DFT results

DD-r2SCAN + one-dimensional multiphonon theory with HSE06 coupling gives a vacancy of Ga next to a vacancy of N in wurtzite GaN in P63mc (net spin 2 μB at charge +2 and 1 μB at charge +1) (remark: such values missed their lab check badly, and real capture can be far faster) a direct multiphonon capture cross-section at 300 K (hole capture at charge +1) of 1.7e-19 cm².

r2SCAN + one-dimensional multiphonon theory with HSE06 coupling gives an As substitutional on Hf in monoclinic hafnium oxide (net spin 1 μB at charge -2 and 0 μB at charge -3) (remark: one charge is never the lowest (negative U); the same atoms are lower as another defect; such values missed their lab check badly, and real capture can be far faster) a direct multiphonon capture cross-section at 300 K (electron capture at charge -2) of 1.3e-20 cm².

HSE06 + one-dimensional multiphonon theory predicts that interstitial H next to interstitial O in β-Si3N4 in P63/m (net spin 1 μB at charge 0 and 0 μB at charge -1, in a metastable form at charge 0) (remark: one charge is never the lowest (negative U); from an extrapolated curve; near or past the s-wave limit, so it only shows fast capture; such values missed their lab check badly, and real capture can be far faster) has a direct multiphonon capture cross-section at 300 K (hole capture at charge -1) of 1.2e-13 cm², a direct multiphonon capture cross-section at 150 K (hole capture at charge -1) of 2.7e-13 cm², a direct multiphonon capture cross-section at 450 K (hole capture at charge -1) of 7.5e-14 cm², a direct multiphonon capture coefficient at 300 K (hole capture at charge -1) of 1.4e-06 cm³/s and an activation energy of the capture cross-section near 300 K (hole capture at charge -1) of -0.03 eV.

HISS + one-dimensional multiphonon theory with HSE06 coupling predicts that a pair made of a Ga substitutional on Si and a C monovacancy in 4H-silicon carbide (on the hexagonal site of Si and the quasi-cubic site of C, net spin 1 μB at charge 0 and 0 μB at charge -1, in a metastable form at charge 0) (remark: a lower electronic state was found; such values missed their lab check badly, and real capture can be far faster) has a direct multiphonon capture cross-section at 300 K (electron capture at charge 0) of 3.2e-16 cm².

DD-r2SCAN + one-dimensional multiphonon theory with HSE06 coupling predicts that a vacancy of O next to a vacancy of Zn in InGaZnO4 in P2/m (with its cations ordered, on the O site with 2 Ga + 2 Zn neighbours at a mean 1.99 Å, net spin 1 μB at charge +1 and 0 μB at charge 0) (remark: one charge is never the lowest (negative U); the carrier changes its orbital on the way; other routes probably dominate; depends on where the coupling is taken; such values missed their lab check badly, and real capture can be far faster) has a direct multiphonon capture cross-section at 300 K (electron capture at charge +1) of 2.6e-20 cm².

HISS + one-dimensional multiphonon theory with HSE06 coupling gives a pair made of a Ge vacancy and interstitial H in diamond-cubic germanium in Fd-3m (net spin 1 μB at charge -2 and 0 μB at charge -3) (remark: the carrier changes its orbital on the way; other routes probably dominate; such values missed their lab check badly, and real capture can be far faster) a direct multiphonon capture cross-section at 300 K (electron capture at charge -2) of 8e-17 cm².

DD-r2SCAN + one-dimensional multiphonon theory with HSE06 coupling predicts that a N substitutional on O in wurtzite zinc oxide (net spin 2 μB at charge +1 and 1 μB at charge 0) (remark: one charge is never the lowest (negative U); from an extrapolated curve; other routes probably dominate; depends on where the coupling is taken; such values missed their lab check badly, and real capture can be far faster) has a direct multiphonon capture cross-section at 300 K (electron capture at charge +1) of 3.5e-20 cm².

HSE06 + one-dimensional multiphonon theory gives a pair made of Au on a lattice site and interstitial F in diamond cubic silicon in Fd-3m (net spin 1 μB at charge +1 and 2 μB at charge 0) (remark: it has rearranged away from the named sites; the spin is unsure; from an extrapolated curve; other routes probably dominate; such values missed their lab check badly, and real capture can be far faster) a direct multiphonon capture cross-section at 300 K (hole capture at charge 0) of 4.8e-17 cm², a direct multiphonon capture cross-section at 150 K (hole capture at charge 0) of 9.7e-19 cm², a direct multiphonon capture cross-section at 450 K (hole capture at charge 0) of 2.5e-16 cm², a direct multiphonon capture coefficient at 300 K (hole capture at charge 0) of 7.5e-10 cm³/s and an activation energy of the capture cross-section near 300 K (hole capture at charge 0) of 0.12 eV.

HSE06 + one-dimensional multiphonon theory gives a Hg substitutional on Zr in baddeleyite (zirconia) (net spin 1 μB at charge +1 and 0 μB at charge 0, in a metastable form at charge +1) (remark: the host also self-traps holes; from an extrapolated curve; such values missed their lab check badly, and real capture can be far faster) a direct multiphonon capture cross-section at 300 K (hole capture at charge 0) of 5.7e-15 cm², a direct multiphonon capture cross-section at 150 K (hole capture at charge 0) of 8.5e-15 cm², a direct multiphonon capture cross-section at 450 K (hole capture at charge 0) of 4.3e-15 cm², a direct multiphonon capture coefficient at 300 K (hole capture at charge 0) of 3.6e-08 cm³/s and an activation energy of the capture cross-section near 300 K (hole capture at charge 0) of -0.02 eV.

HSE06 + one-dimensional multiphonon theory gives As on Si's site next to interstitial H in α-quartz SiO2 in P3221 (net spin 1 μB at charge -1 and 0 μB at charge -2, in a metastable form at charge -1) (remark: one charge is never the lowest (negative U); the pair isn't bound at some charges; the repulsion is overstated; depends on where the coupling is taken; such values missed their lab check badly, and real capture can be far faster) a direct multiphonon capture cross-section at 300 K (electron capture at charge -1) of 2.8e-22 cm², a direct multiphonon capture cross-section at 150 K (electron capture at charge -1) of 1.2e-23 cm², a direct multiphonon capture cross-section at 450 K (electron capture at charge -1) of 1.2e-21 cm², a direct multiphonon capture coefficient at 300 K (electron capture at charge -1) of 4.7e-15 cm³/s and an activation energy of the capture cross-section near 300 K (electron capture at charge -1) of 0.10 eV.

DD-r2SCAN + one-dimensional multiphonon theory with HSE06 coupling predicts that a Sb substitutional on Al in corundum (alumina) (net spin 0 μB at charge 0 and 1 μB at charge -1) (remark: such values missed their lab check badly, and real capture can be far faster) has a direct multiphonon capture cross-section at 300 K (electron capture at charge 0) of 2.3e-15 cm².

DD-r2SCAN + one-dimensional multiphonon theory with HSE06 coupling predicts that a Li substitutional on In in c-indium oxide (on the In site with 6 O neighbours at a mean 2.19 Å, net spin 1 μB at charge -1 and 0 μB at charge -2) (remark: one charge is never the lowest (negative U); the host also self-traps holes; from an extrapolated curve; near or past the s-wave limit, so it only shows fast capture; such values missed their lab check badly, and real capture can be far faster) has a direct multiphonon capture cross-section at 300 K (hole capture at charge -2) of 1.5e-15 cm².